* gaseous Ru(allyl)2(CO)2⁺, doublet, cation of: bis(allyl)dicarbonylruthenium: ωB97X-D3(BJ) zero-point energy 4.376 eV